First-principles data

| compound | space group | system | functional | result | experiment |
|---|---|---|---|---|---|
| TaNbCN | P3m1, no. 156 | O_N defect, 1 in 9 | GGA-PBEsol | a 2.976 Å; unit cell dimension c 5.715 Å; average of the 6 shortest interatomic distances from the doping site 2.269 Å; volume change per atom 0.057 % | - |
| SnGe | P63mc, no. 186 | Sb_Ge defect, 12.5% Sb | GGA-PBE | a 4.426 Å; unit cell dimension c 7.286 Å; average of the 4 shortest interatomic distances from the doping site 2.885 Å; volume change per atom 3.512 % | - |
| GaAlAsSb | P3m1, no. 156 | - | GGA-PBEsol | a 4.173 Å; unit cell dimension c 6.886 Å; density ρ 4.692 g/cm³; mean NN distance 2.520 Å; minimum nearest-neighbour distance 2.473 Å | - |
| Ta2W2Se5Te3 | P3m1, no. 156 | P_Se defect (site 2 of 5), 1 in 15 | PBE+D3(BJ) | a 3.404 Å; unit cell dimension c 26.22 Å; average of the 3 shortest interatomic distances from the doping site 2.459 Å; volume change per atom -0.445 % | - |
| SnSiC2 | R3m | - | GGA-PBE | a 3.349 Å; unit cell dimension c 16.50 Å | - |
| rutile tin dioxide | - | - | r²SCAN | a 4.766 Å; unit cell dimension c 3.208 Å; density ρ 6.869 g/cm³; mean NN distance 2.062 Å; minimum nearest-neighbour distance 2.062 Å | a = 4.738, c = 3.188 Å (rutile, 299 K, X-ray diffraction), density 6.85 g/cm³ (tetragonal, 298 K) |
| CsCl-type LuAg | - | - | GGA-PBE | a 3.559 Å | a = 3.54 Å (CsCl type, 298 K) |
| GeSi3 | R3m, no. 160 | Sb_Si defect (next to 3 Ge and 1 Si), under +4.5% of biaxial strain in the (0001) plane ({111} on the underlying cubic axes), 1 in 21 | GGA-PBE | a 4.096 Å; unit cell dimension c 18.94 Å; average of the 4 shortest interatomic distances from the doping site 2.672 Å; volume change per atom 0.299 % | - |
| Mo2S3Te | P3m1 | - | r²SCAN+D3(BJ) | a 3.254 Å; unit cell dimension c 12.75 Å | - |
| CsNiCl3-type cesium cadmium bromide | - | Sb_Cd defect, 1 in 6 | r²SCAN | a 7.748 Å; unit cell dimension c 6.941 Å; average of the 6 shortest interatomic distances from the doping site 2.997 Å; volume change per atom 2.494 % | - |
| HfSnSe2Te2 | Pm | - | r²SCAN+D3(BJ) | a 6.617 Å; length of lattice vector b 3.831 Å; unit cell dimension c 6.984 Å; density ρ 6.663 g/cm³; mean NN distance 2.731 Å; angle between the a and c axes of the conventional cell 90.53 degrees | - |
| ZrPtS2Se2 | P3m1, no. 156 | - | rev-vdW-DF2 | a 3.676 Å; unit cell dimension c 11.16 Å | - |